Calculated properties

triclinic AuIrF6 (P-1) / r²SCAN shifted to the HSE06 gap / refractive index at 589 nm (at 40° from c): 1.29 / refractive index at 589 nm (perpendicular to the ac plane): 1.91 / refractive index at 589 nm (at 37° from a): 4.27
BaLaCuO4 (I4mm) / r²SCAN shifted to the HSE06 gap / refractive index at 589 nm (across c): 4.41 / refractive index at 589 nm (along c): 3.16
rhombohedral NpBrClF (R3m) / r²SCAN+rVV10 shifted to the HSE06 gap / refractive index at 589 nm (across c): 1.92 / refractive index at 589 nm (along c): 1.87
rhombohedral RbSbF6 (R-3) / r²SCAN shifted to the HSE06 gap / refractive index at 589 nm (across c): 1.43 / refractive index at 589 nm (along c): 1.44
triclinic C18H15BrNO3P (P-1) / r²SCAN+rVV10 shifted to the HSE06 gap / refractive index at 589 nm (at 32° from a): 1.74 / refractive index at 589 nm (at 41° from c): 1.76 / refractive index at 589 nm (at 50° from b): 1.83
orthorhombic Y2CuScTe5 (Cmc2_1) / r²SCAN+rVV10 shifted to the HSE06 gap / refractive index at 589 nm (along a): 3.77 / refractive index at 589 nm (along b): 4.04 / refractive index at 589 nm (along c): 4.23
fredrikssonite (Mg2MnO2(BO3)) / r²SCAN+U shifted to the HSE06 gap / refractive index at 589 nm (along a): 1.88 / refractive index at 589 nm (along b): 1.76 / refractive index at 589 nm (along c): 1.96 [experiment: refractive index = 1.99 (fredrikssonite, at 589 nm, greatest principal value)]
monoclinic MnW(PO4)2 (P2_1/m) / r²SCAN+U shifted to the HSE06 gap / refractive index at 589 nm (at 29° from a): 1.86 / refractive index at 589 nm (at 32° from c): 1.91 / refractive index at 589 nm (along b): 1.92
orthorhombic YOF (Pnma) / r²SCAN shifted to the HSE06 gap / refractive index at 589 nm (along a): 1.79 / refractive index at 589 nm (along b): 1.82 / refractive index at 589 nm (along c): 1.78 [experiment: YOF (orthorhombic): refractive index = 1.76 (at 589 nm)]
tetragonal K2OsO2(OH)4 (I4/mmm) / r²SCAN shifted to the HSE06 gap / refractive index at 589 nm (across c): 2.13 / refractive index at 589 nm (along c): 2.46
orthorhombic C4H9Br2NO2 (P2_12_12_1) / r²SCAN+rVV10 shifted to the HSE06 gap / refractive index at 589 nm (along a): 1.67 / refractive index at 589 nm (along b): 1.64 / refractive index at 589 nm (along c): 1.63
trigonal Ca2Ga2O2Se3 (P-3m1) / r²SCAN+rVV10 shifted to the HSE06 gap / refractive index at 589 nm (across c): 2.46 / refractive index at 589 nm (along c): 2.28
orthorhombic UCm2N4 (Pbam) / r²SCAN shifted to the HSE06 gap / refractive index at 589 nm (along a): 3.17 / refractive index at 589 nm (along b): 3.16 / refractive index at 589 nm (along c): 3.10
monoclinic SnTe2S6 (C2/m) / r²SCAN+rVV10 shifted to the HSE06 gap / refractive index at 589 nm (at 31° from a): 3.67 / refractive index at 589 nm (at 42° from c): 4.49 / refractive index at 589 nm (along b): 4.83
Sr5W2N7 (P-1) / r²SCAN shifted to the HSE06 gap / refractive index at 589 nm (at 25° from a): 2.42 / refractive index at 589 nm (at 8° from c): 2.44 / refractive index at 589 nm (at 30° from b): 2.67
rhombohedral Zn2GaV3O8 (R-3) / r²SCAN+U shifted to the HSE06 gap / refractive index at 589 nm (across c): 2.22 / refractive index at 589 nm (along c): 2.05
orthorhombic K3InBi2 (Ibam) / r²SCAN+rVV10 shifted to the HSE06 gap / refractive index at 589 nm (along a): 3.37 / refractive index at 589 nm (along b): 2.92 / refractive index at 589 nm (along c): 3.95
triclinic Na2LiMnCl6 (P1) / r²SCAN+U shifted to the HSE06 gap / refractive index at 589 nm (at 59° from c): 1.47 / refractive index at 589 nm (at 38° from a): 1.96 / refractive index at 589 nm (at 30° from b): 2.04
BiIBr4 (C2/c) / r²SCAN+rVV10 shifted to the HSE06 gap / refractive index at 589 nm (along b): 2.17 / refractive index at 589 nm (at 40° from c): 2.17 / refractive index at 589 nm (at 43° from a): 2.81
orthorhombic ZnInAlF6 (Imma) / r²SCAN shifted to the HSE06 gap / refractive index at 589 nm (along a): 1.68 / refractive index at 589 nm (along b): 1.63 / refractive index at 589 nm (along c): 1.65
monoclinic TiMoF6 (C2/m) / r²SCAN+U shifted to the HSE06 gap / refractive index at 589 nm (at 62° from c): 1.52 / refractive index at 589 nm (along b): 1.53 / refractive index at 589 nm (at 17° from a): 1.54
orthorhombic K2AgVSe4 (Fddd) / r²SCAN+rVV10 shifted to the HSE06 gap / refractive index at 589 nm (along a): 3.12 / refractive index at 589 nm (along b): 3.03 / refractive index at 589 nm (along c): 2.94
tetragonal SrCdMnF6 (P4_2nm) / r²SCAN+U shifted to the HSE06 gap / refractive index at 589 nm (across c): 1.48 / refractive index at 589 nm (along c): 1.50
stannite Cu2MgSnS4 / r²SCAN shifted to the HSE06 gap / refractive index at 589 nm (across c): 2.78 / refractive index at 589 nm (along c): 3.00
monoclinic NaTiI4 (P2/m) / r²SCAN+U+rVV10 shifted to the HSE06 gap / refractive index at 589 nm (at 39° from c): 2.20 / refractive index at 589 nm (along b): 2.33 / refractive index at 589 nm (at 41° from a): 2.49
tetragonal CuMgFeF6 (P4_2nm) / r²SCAN+U shifted to the HSE06 gap / refractive index at 589 nm (across c): 0.92 / refractive index at 589 nm (along c): 0.68
CsCeS2Cl (P21/m) / r²SCAN+rVV10 shifted to the HSE06 gap / refractive index at 589 nm (at 10° from c): 2.11 / refractive index at 589 nm (at 19° from a): 2.31 / refractive index at 589 nm (along b): 2.64
Nb2RhIrSn2 (Pm) / r²SCAN shifted to the HSE06 gap / refractive index at 589 nm (at 20° from c): 6.06 / refractive index at 589 nm (along b): 6.07 / refractive index at 589 nm (at 30° from a): 6.08
trigonal CsAgSnBr6 (P312) / r²SCAN+rVV10 shifted to the HSE06 gap / refractive index at 589 nm (across c): 1.88 / refractive index at 589 nm (along c): 1.85
monoclinic NaNpO3 (Cc) / r²SCAN shifted to the HSE06 gap / refractive index at 589 nm (at 11° from c): 2.11 / refractive index at 589 nm (along b): 2.18 / refractive index at 589 nm (at 46° from a): 2.23
monoclinic Ba4CaCu2Cr4F28 (C2) / r²SCAN+U shifted to the HSE06 gap / refractive index at 589 nm (along b): 1.06 / refractive index at 589 nm (at 39° from c): 1.21 / refractive index at 589 nm (at 40° from a): 1.64
hexagonal CsNpSe2 (P6_3/mmc) / r²SCAN+rVV10 shifted to the HSE06 gap / refractive index at 589 nm (across c): 2.95 / refractive index at 589 nm (along c): 2.38